Task: estimate the r²SCAN result for the (11-20) surface of Na3PtAu2Sn3 (P-62m).
Answer: surface formation energy 0.6 J/m2

Q: What does r²SCAN+U+rVV10 give for a (130) slab of orthorhombic ReMoTlO$_7$ (#36) (remark: perhaps lowered by a distortion)?
A: The surface formation energy is 0.4 J/m2.

Q: What does r²SCAN give for a (011) slab of MnP-type rhodium germanide (slab: large)?
A: The r2SCAN-calculated hydrogen adsorption energy ΔE_H is -0.41 eV.

Task: estimate the r²SCAN result for cubic Li$_{12}$SiCl$_{16}$ (#217) (face: (1 0 0)).
Answer: flatness of the crystal's equilibrium form 1 and equilibrium crystal shape (ECS) elongation 1